We ran HSE06 on BGO (Bi4Ge3O12) and found that its computed Eg is 4.99 eV. When it is measured, the band gap is 4.1 eV (eulytite, 298 K, approximate value).
We ran an optimally tuned hybrid with spin-orbit coupling on the copper tantalum telluride Cu3TaTe4 (P-43m, No. 215) and found that its computed Eg is 1.82 eV.
When SrGdTiVO6 (P21) is calculated with HSE06, the computed Eg is 1.51 eV.
When the tantalum rhenium telluride TaRe5Te8 (P1, No. 1) is calculated with r2SCAN+rVV10, the computed Eg is 0.65 eV.
When CdGeS (Pmn21, No. 31) is calculated with HSE06, the computed Eg is 1.05 eV.
When Ta9IrSb2 (P-3c1) is calculated with r2SCAN+rVV10, the computed Eg is 0.00 eV.
We ran r2SCANh on the magnesium mercury arsenide Mg11HgAs8 (C2, No. 5) and found that its computed Eg is 1.91 eV.
We ran HSE06 on LiAl3N2O2F12 (R-3m) and found that its computed Eg is 4.60 eV.
When Cu3TaSe2S2 (Cmm2) is calculated with HSE06, the computed Eg is 2.60 eV.
When Hg2SeTe2Zn (Imm2, No. 44) is calculated with HSE06, the computed Eg is 0.37 eV.
When Mn2Ni4Sb4TaZr (I-4, No. 82) is calculated with r2SCAN, the computed Eg is 0.00 eV.
When the tantalum chromium silicide Ta2Cr4Si5 (Ibam, No. 72) is calculated with PBEsol, the computed Eg is 0.00 eV.
We ran TASK on As2Be5Se3Zn (Imm2, No. 44) and found that its computed Eg is 1.83 eV.
We ran HSE06 on H2MgTe2 (P-3m1, No. 164) and found that its computed Eg is 2.91 eV.
When the bismuth ruthenium telluride BiRuTe (P21/c, No. 14) is calculated with rev-vdW-DF2, the computed Eg is 0.24 eV.
When the mercury titanium oxide HgTiO3 (R-3, No. 148) is calculated with r2SCAN+rVV10, the computed Eg is 2.04 eV.